DFT results

PBE run on Heusler TiCo2Mn [Fm-3m], (110) surface, 4.1 Å film (remark: doubtful) finished: density of states within about 0.2 eV of the Fermi energy = 0.944 states/eV per atom, spin polarisation near the Fermi level = -16.51 %, maximum local spin moment = 3.211 μB
PBE run on La, (10-10)-oriented slab, with a thickness of about 10 Å finished: density of states within about 0.2 eV of the Fermi energy = 1.887 states/eV per atom
optB86b-vdW run on fluorite-type PtAl2, (110) facet, slab thickness = 12.5 Å finished: density of states within about 0.2 eV of the Fermi energy = 0.427 states/eV per atom
PBEsol run on tetragonal iridium cobalt nickel silicide IrCoNiSi6 [I4mm, tetragonal] finished: density of states within about 0.2 eV of the Fermi energy = 0.284 states/eV per atom
r2SCAN run on monoclinic W2MoGeSi5 [Cm, monoclinic] finished: density of states within about 0.2 eV of the Fermi energy = 0.075 states/eV per atom
PBE run on cubic intermetallic Ta2MoCo [Fm-3m, cubic], (110) facet, slab thickness = 6.7 Å finished: density of states within about 0.2 eV of the Fermi energy = 1.010 states/eV per atom, spin polarisation near the Fermi level = -0.51 %, maximum local spin moment = 1.110 μB
PW91 run on rhombohedral intermetallic AuAg [R-3m, rhombohedral], (11-20) facet, slab thickness = 4.4 Å (remark: doubtful) finished: density of states within about 0.2 eV of the Fermi energy = 0.293 states/eV per atom
PBEsol run on monoclinic scandium niobium sulfide ScNbS4 [P2/m, monoclinic], 2D sheet, 3-layer stack finished: density of states within about 0.2 eV of the Fermi energy = 0.129 states/eV per atom